{"formula": "clean Co(0001)", "case": "reaction Ru(EtCp)2 → C14H17Ru* + H* (by C-H scission; Ru(EtCp)2 = bis(ethylcyclopentadienyl)ruthenium) at a full inhibitor layer of butanal (bound by butanal → C4H7O* + ½ H2; 6.1 per nm²), less one molecule per cell,, 1.47 nm² surface unit cell, gas-phase pressure of 10 Pa", "xc": "transition-state theory on optB88-vdW//r2SCAN+rVV10", "remark": "not checked against measurements; assumes that the H is carried off; the reference layer relaxed to a lower form; with estimated vibrations", "log10 of the net rate per site in s⁻¹, ignoring competing reactions (150 °C)": -11.8, "log10 of the net rate per site in s⁻¹, ignoring competing reactions (250 °C)": -9.8, "log10 of the net rate per site in s⁻¹, ignoring competing reactions (350 °C)": -8.4}
{"formula": "clean Mo(110)", "case": "reaction EtI → I* + C2H5* (EtI = iodoethane), 1.12 nm² surface unit cell, gas-phase pressure of 10 Pa", "xc": "transition-state theory on rev-vdW-DF2//r2SCAN+rVV10", "remark": "this method missed its lab check on sticking probabilities; a lower path may exist; with estimated vibrations", "log10 of the net rate per site in s⁻¹, ignoring competing reactions (150 °C)": 4.3, "log10 of the net rate per site in s⁻¹, ignoring competing reactions (250 °C)": 4.3, "log10 of the net rate per site in s⁻¹, ignoring competing reactions (350 °C)": 4.2, "log10 of the net rate per site in s⁻¹, ignoring competing reactions (450 °C)": 4.2}
{"formula": "TiN (100), bare", "case": "reaction MoOCl4 → MoOCl3* + Cl* at a full inhibitor layer of acetylacetone (enol) (bound by Hacac → C5H7O2* + ½ H2; 3.4 per nm²), 1.78 nm² surface unit cell, gas-phase pressure of 10 Pa", "xc": "transition-state theory on optB88-vdW//r2SCAN+rVV10", "remark": "not checked against measurements; a product has no bond to the surface, and might desorb; each molecule is taken to wait as the bound ion; its electronic state is in doubt; the adsorbed precursor is ionized, so this holds only at about one per cell; the product can fall back, so it assumes a further step that takes 1 s; with estimated vibrations", "log10 of the net rate per site in s⁻¹, ignoring competing reactions (250 °C)": -6.4, "log10 of the net rate per site in s⁻¹, ignoring competing reactions (400 °C)": -5.4, "log10 of the net rate per site in s⁻¹, ignoring competing reactions (550 °C)": -4.7}
{"formula": "a-HfO2 (6.7 OH/nm²)", "case": "reaction O-H* + HfCl4 → O-HfCl3* + HCl at a full inhibitor layer of trimethoxy(phenyl)silane (bound by SiPh(OMe)3 + H* → SiC8H11O2* + CH4O; 2.5 per nm²), 1.19 nm² surface unit cell, gas-phase pressure of 10 Pa", "xc": "transition-state theory on rev-vdW-DF2//r2SCAN+rVV10", "remark": "not checked against measurements; an unconfirmed saddle; one patch of a glass that a learned potential made; other bonds change too; with estimated vibrations", "log10 of the net rate per site in s⁻¹, ignoring competing reactions (150 °C)": -9.3, "log10 of the net rate per site in s⁻¹, ignoring competing reactions (250 °C)": -7.9, "log10 of the net rate per site in s⁻¹, ignoring competing reactions (350 °C)": -6.9}
{"formula": "a-Al2O3 (7.2 OH/nm²)", "case": "reaction Ru(tmm)(CO)3 → Ru(tmm)(CO)2* + CO (Ru(tmm)(CO)3 = tricarbonyl(trimethylenemethane)ruthenium) at a full inhibitor layer of aniline (bound by aniline + OH* → C6H6N* + H2O; 4.5 per nm²), less one molecule per cell,, 1.11 nm² surface unit cell, gas-phase pressure of 10 Pa", "xc": "transition-state theory on rev-vdW-DF2//r2SCAN+rVV10", "remark": "not checked against measurements; from a constrained structure, not a true saddle; one patch of a glass that a learned potential made; the final products' energy is unknown; the slab has a lower form; with estimated vibrations", "log10 of the net rate per site in s⁻¹, ignoring competing reactions (150 °C)": -39.7, "log10 of the net rate per site in s⁻¹, ignoring competing reactions (250 °C)": -32.2, "log10 of the net rate per site in s⁻¹, ignoring competing reactions (350 °C)": -27.0}
{"formula": "clean Ru(0001)", "case": "reaction [C4H4S]* + Ru(tmm)(CO)3 → [C4H4S]Ru(tmm)(CO)2* + CO (Ru(tmm)(CO)3 = tricarbonyl(trimethylenemethane)ruthenium) at a full inhibitor layer of thiophene (bound by thiophene → C4H4S*; 2.5 per nm²), less one molecule per cell,, 1.57 nm² surface unit cell, gas-phase pressure of 10 Pa", "xc": "transition-state theory on rev-vdW-DF2//r2SCAN+rVV10", "remark": "not checked against measurements; from a constrained structure, not a true saddle; other bonds change too; the top may be a constrained point on the way into the layer; with estimated vibrations", "log10 of the net rate per site in s⁻¹, ignoring competing reactions (150 °C)": -0.4, "log10 of the net rate per site in s⁻¹, ignoring competing reactions (250 °C)": -0.6, "log10 of the net rate per site in s⁻¹, ignoring competing reactions (350 °C)": -0.8}
{"formula": "amorphous Si3N4 with 4.3 NH2 and 4.3 NH per nm²", "case": "reaction tBuCOOH → O2CtBu* + H* (by O-H scission, opening one of the surface's Si-N bonds; tBuCOOH = pivalic acid), 1.16 nm² cell, gas at 10 Pa", "xc": "transition-state theory on ωB97M-V//r2SCAN+rVV10", "remark": "r2SCAN+rVV10 missed its lab check on sticking probabilities; its edge-sharing tetrahedra may be unusually reactive; one patch of a glass that a learned potential made; the product can fall back, so it assumes a further step that takes 1 s; the slab has a lower form", "log10 of the net rate per site in s⁻¹, ignoring competing reactions (150 °C)": 2.4, "log10 of the net rate per site in s⁻¹, ignoring competing reactions (250 °C)": -0.6, "log10 of the net rate per site in s⁻¹, ignoring competing reactions (350 °C)": -2.7, "log10 of the net rate per site in s⁻¹, ignoring competing reactions (450 °C)": -4.2}
{"formula": "a-SiO2 (4.1 OH/nm²)", "case": "reaction O-H* + Hf(MeCp)2Me2 → O-Hf(MeCp)2Me* + CH4 (Hf(MeCp)2Me2 = dimethylbis(methylcyclopentadienyl)hafnium), 1.45 nm² surface unit cell, gas-phase pressure of 10 Pa", "xc": "transition-state theory on ωB97M-V//r2SCAN+rVV10", "remark": "r2SCAN+rVV10 missed its lab check on sticking probabilities; one patch of a glass that a learned potential made; the slab has a lower form", "log10 of the net rate per site in s⁻¹, ignoring competing reactions (150 °C)": 2.8, "log10 of the net rate per site in s⁻¹, ignoring competing reactions (250 °C)": 1.8, "log10 of the net rate per site in s⁻¹, ignoring competing reactions (350 °C)": 1.2, "log10 of the net rate per site in s⁻¹, ignoring competing reactions (450 °C)": 0.7}
{"formula": "clean W(110)", "case": "reaction SiH(NMe2)3 → Si(NMe2)3* + H* (SiH(NMe2)3 = tris(dimethylamino)silane) at a full inhibitor layer of (dimethylamino)trimethylsilane (bound by SiMe3(NMe2) → SiC5H14N* + ½ H2; 2.0 per nm²), less one molecule per cell,, 1.48 nm² surface unit cell, gas-phase pressure of 10 Pa", "xc": "transition-state theory on rev-vdW-DF2//r2SCAN+rVV10", "remark": "not checked against measurements; from a constrained structure, not a true saddle; with estimated vibrations", "log10 of the net rate per site in s⁻¹, ignoring competing reactions (150 °C)": 4.3, "log10 of the net rate per site in s⁻¹, ignoring competing reactions (250 °C)": 4.3, "log10 of the net rate per site in s⁻¹, ignoring competing reactions (350 °C)": 4.2}
{"formula": "clean Cu(111)", "case": "reaction HfCpCl3 → Hf(C5H5)Cl2* + Cl* (HfCpCl3 = trichloro(cyclopentadienyl)hafnium) at a full inhibitor layer of acetylacetone (enol) (bound by Hacac → C5H7O2* + ½ H2; 2.7 per nm²), less one molecule per cell,, 1.48 nm² surface unit cell, gas-phase pressure of 10 Pa", "xc": "transition-state theory on r2SCAN+rVV10", "remark": "not checked against measurements; the inhibitors move aside, over an unknown barrier; the product can fall back, so it assumes a further step that takes 1 s; with estimated vibrations", "log10 of the net rate per site in s⁻¹, ignoring competing reactions (150 °C)": 0.2, "log10 of the net rate per site in s⁻¹, ignoring competing reactions (250 °C)": -2.5, "log10 of the net rate per site in s⁻¹, ignoring competing reactions (350 °C)": -4.3}
{"formula": "a-TiO2 (4.1 OH/nm²)", "case": "reaction Ru(tmm)(CO)3 → Ru(tmm)(CO)2* + CO (Ru(tmm)(CO)3 = tricarbonyl(trimethylenemethane)ruthenium) at a full inhibitor layer of ethanol (bound by EtOH + OH* → C2H5O* + H2O; 4.1 per nm²), less one molecule per cell,, 1.46 nm² surface unit cell, gas-phase pressure of 10 Pa", "xc": "transition-state theory on HSE06-D3(BJ)//r2SCAN+rVV10", "remark": "not checked against measurements; an unconfirmed saddle; one patch of a glass that a learned potential made; with estimated vibrations", "log10 of the net rate per site in s⁻¹, ignoring competing reactions (150 °C)": -12.9, "log10 of the net rate per site in s⁻¹, ignoring competing reactions (250 °C)": -10.6, "log10 of the net rate per site in s⁻¹, ignoring competing reactions (350 °C)": -9.1}
{"formula": "Si(100)-(2×1), with one H on each dimer atom", "case": "reaction Si-H* + Hf(NMe2)4 → Si-NMe2* + HfH(NMe2)3 (Hf(NMe2)4 = tetrakis(dimethylamido)hafnium) at a full inhibitor layer of butylphosphonic acid (bound by BuPO3H2 + H* → PC4H10O3* + H2; 5.1 per nm²), 1.18 nm² cell, gas at 10 Pa", "xc": "transition-state theory on r2SCAN+rVV10", "remark": "not checked against measurements; a surface atom is drawn up, over an unknown barrier; from a constrained structure, not a true saddle; other bonds change too; the final products' energy is unknown; with estimated vibrations", "log10 of the net rate per site in s⁻¹, ignoring competing reactions (150 °C)": -68.8, "log10 of the net rate per site in s⁻¹, ignoring competing reactions (250 °C)": -56.7, "log10 of the net rate per site in s⁻¹, ignoring competing reactions (350 °C)": -48.5}